Computed values

With r²SCAN, we obtain for Pd2Ag3 (P4/mmm) a volume-specific absorption cross-section σ_abs/V of a small sphere in H₂O (400–700 nm) of 23 μm²/μm³ and a volume-specific absorption cross-section σ_abs/V of a small sphere in H₂O (700–1350 nm) of 5.3 μm²/μm³. With r2SCAN+rVV10, we obtain for Ba2PdSn (R3m) a volume-specific absorption cross-section σ_abs/V of a small sphere in H₂O (400–700 nm) of 36 μm²/μm³ and a volume-specific absorption cross-section σ_abs/V of a small sphere in H₂O (700–1350 nm) of 8.5 μm²/μm³. Calculations on SrRh3Ge2 (P6/mmm) with r²SCAN yield a volume-specific absorption cross-section σ_abs/V of a small sphere in H₂O (400–700 nm) of 22 μm²/μm³ and a volume-specific absorption cross-section σ_abs/V of a small sphere in H₂O (700–1350 nm) of 4.2 μm²/μm³. With r²SCAN, we obtain for YPt4Zn8 (I4/mmm) a volume-specific absorption cross-section σ_abs/V of a small sphere in H₂O (400–700 nm) of 27 μm²/μm³ and a volume-specific absorption cross-section σ_abs/V of a small sphere in H₂O (700–1350 nm) of 3.9 μm²/μm³. With r²SCAN, we obtain for Sr2Rh3IrGe4 (P-4m2) a volume-specific absorption cross-section σ_abs/V of a small sphere in H₂O (400–700 nm) of 16 μm²/μm³ and a volume-specific absorption cross-section σ_abs/V of a small sphere in H₂O (700–1350 nm) of 6.9 μm²/μm³. Calculations on Sr4MgIn (P4/mmm) with r²SCAN yield a volume-specific absorption cross-section σ_abs/V of a small sphere in H₂O (400–700 nm) of 46 μm²/μm³ and a volume-specific absorption cross-section σ_abs/V of a small sphere in H₂O (700–1350 nm) of 6.6 μm²/μm³. With r²SCAN, we obtain for CrMnCuAu (I-4m2) a volume-specific absorption cross-section σ_abs/V of a small sphere in H₂O (400–700 nm) of 13 μm²/μm³ and a volume-specific absorption cross-section σ_abs/V of a small sphere in H₂O (700–1350 nm) of 6.1 μm²/μm³. Calculations on ScTa6Sn6 (P6/mmm) with r²SCAN yield a volume-specific absorption cross-section σ_abs/V of a small sphere in H₂O (400–700 nm) of 14 μm²/μm³ and a volume-specific absorption cross-section σ_abs/V of a small sphere in H₂O (700–1350 nm) of 4.5 μm²/μm³. Calculations on BaAg2Sn2 (I4/mmm) with r²SCAN yield a volume-specific absorption cross-section σ_abs/V of a small sphere in H₂O (400–700 nm) of 19 μm²/μm³ and a volume-specific absorption cross-section σ_abs/V of a small sphere in H₂O (700–1350 nm) of 10 μm²/μm³. Calculations on Co5Pd (Cmmm) with r²SCAN yield a volume-specific absorption cross-section σ_abs/V of a small sphere in H₂O (400–700 nm) of 14 μm²/μm³ and a volume-specific absorption cross-section σ_abs/V of a small sphere in H₂O (700–1350 nm) of 3.8 μm²/μm³. With r²SCAN, we obtain for YSc2MgIn4 (R-3m) a volume-specific absorption cross-section σ_abs/V of a small sphere in H₂O (400–700 nm) of 15 μm²/μm³ and a volume-specific absorption cross-section σ_abs/V of a small sphere in H₂O (700–1350 nm) of 4.7 μm²/μm³. Calculations on ThZn2 (P6/mmm) with r²SCAN yield a volume-specific absorption cross-section σ_abs/V of a small sphere in H₂O (400–700 nm) of 18 μm²/μm³ and a volume-specific absorption cross-section σ_abs/V of a small sphere in H₂O (700–1350 nm) of 4.2 μm²/μm³. With r²SCAN, we obtain for Au6AlGe2 (C2/m) a volume-specific absorption cross-section σ_abs/V of a small sphere in H₂O (400–700 nm) of 14 μm²/μm³ and a volume-specific absorption cross-section σ_abs/V of a small sphere in H₂O (700–1350 nm) of 3.3 μm²/μm³. Calculations on Ba2MgAu4In3 (P-4m2) with r²SCAN yield a volume-specific absorption cross-section σ_abs/V of a small sphere in H₂O (400–700 nm) of 25 μm²/μm³ and a volume-specific absorption cross-section σ_abs/V of a small sphere in H₂O (700–1350 nm) of 5.2 μm²/μm³. Calculations on YScSbSe (R3m) with r2SCAN+rVV10 yield a volume-specific absorption cross-section σ_abs/V of a small sphere in H₂O (400–700 nm) of 16 μm²/μm³ and a volume-specific absorption cross-section σ_abs/V of a small sphere in H₂O (700–1350 nm) of 6.1 μm²/μm³. Calculations on Y3Rh3In2Sn (Amm2) with r²SCAN yield a volume-specific absorption cross-section σ_abs/V of a small sphere in H₂O (400–700 nm) of 16 μm²/μm³ and a volume-specific absorption cross-section σ_abs/V of a small sphere in H₂O (700–1350 nm) of 6.9 μm²/μm³.